Calculated properties

Compound & Space group & System & Functional & Result \\
\hline
RhAg & Pm-3m & - & r²SCAN+SOC & DOS within ~0.2 eV of EF 0.887 states/eV per atom; largest local spin magnetic moment μ_spin 1.064 μ_B; largest single-atom μ_orb (magnitude) 0.123 μ_B \\
rhombohedral cobalt rhodium fluoride CoRhF₆ & R-3, no. 148 & - & r2SCAN & DOS within ~0.2 eV of EF 0.607 states/eV per atom; spin polarization near EF -97.94 %; largest local spin magnetic moment μ_spin 2.990 μ_B \\
MgSc3Pt2 & P4/mmm & - & MS1 & DOS within ~0.2 eV of EF 0.561 states/eV per atom \\
Y2C electride & R-3m & +1.6% biaxial strain in the (0001) plane & BEEF-vdW & DOS within ~0.2 eV of EF 0.944 states/eV per atom; average Fermi velocity 1.949 10⁵ m/s; strain energy 6.507 meV/atom; half-trace of the in-plane stress tensor (compression negative) 2.793 GPa \\
CrB-type VB & - & -1.2% biaxial strain in the (100) plane & LDA & DOS within ~0.2 eV of EF 0.300 states/eV per atom; average Fermi velocity 4.006 10⁵ m/s \\
YZn2Ge & P4/mmm & +2.4% biaxial strain in the (001) plane, other dimensions held & HSE06 & DOS within ~0.2 eV of EF 0.247 states/eV per atom; average Fermi velocity 10.42 10⁵ m/s; strain energy 13.31 meV/atom; half-trace of the in-plane stress tensor (compression negative) 4.407 GPa \\
monoclinic Al₃BN₂Sb₂ & Cm, no. 8 & - & PBEsol & DOS within ~0.2 eV of EF 0.235 states/eV per atom \\
tetragonal tin silicide Sn₃Si₇ & I-4m2, no. 119 & - & MS1 & DOS within ~0.2 eV of EF 0.093 states/eV per atom \\